DFT results

Calculations on V5Mn6Ge (Cmmm, #65) with BEEF-vdW (remark: doubtful: it includes the strain energy of another functional's geometry) yield a formation energy per atom of -0.18 eV/atom.
With AM05, we obtain for V6TeSe (Pm-3, #200) a formation energy per atom of -0.25 eV/atom.
With GGA-PBEsol, we obtain for Nb2TiVS8 (Cmmm, #65) a formation energy per atom of -1.00 eV/atom.
With r2SCAN-L, we obtain for Y2Ni2Ga (Immm, #71) (remark: doubtful: it includes the strain energy of another functional's geometry) a formation energy per atom of -0.56 eV/atom.
With GGA-PBEsol, we obtain for IrRh2Al3 (P4/mmm) a formation energy per atom of -1.04 eV/atom.
Calculations on SnC2Si5 (P-42m) with GGA-PBEsol yield a formation energy per atom of 0.35 eV/atom.
Calculations on Cd2Zn4STe2Se3 (Cm, #8) with r²SCAN yield a formation energy per atom of -0.72 eV/atom.
Calculations on Al5As3Sb2 (R3m, #160) with DFT-LDA (remark: doubtful: it includes the strain energy of another functional's geometry) yield a formation energy per atom of -0.29 eV/atom.
With r²SCAN, we obtain for CsK2At3 (P-3m1, #164) a formation energy per atom of -1.75 eV/atom.
Calculations on Zr2MnRh (P4/mmm, #123) with GGA-PBEsol yield a formation energy per atom of -0.50 eV/atom.
Calculations on a two-dimensional crystal of Ni5AsTe2 (I4/mmm, #139) (1 layer) with rVV10 yield a formation energy per atom of -0.06 eV/atom.
Calculations on CaRuPb2O6 (P21/c, #14) with SevenNet-l3i5 (machine-learned potential) yield a formation energy per atom of -1.42 eV/atom.
Calculations on BaIn4Bi2 (P42/mnm) with HSE (remark: doubtful: it includes the strain energy of another functional's geometry) yield a formation energy per atom of -0.30 eV/atom.
Calculations on Ca6SeTeS4 (C2, #5) with HSE yield a formation energy per atom of -2.17 eV/atom.
With r²SCAN, we obtain for La6PSb5 (C2/m, #12) a formation energy per atom of -1.56 eV/atom.
Calculations on MgAgInSeS2 (Cm, #8) with r²SCAN yield a formation energy per atom of -0.88 eV/atom.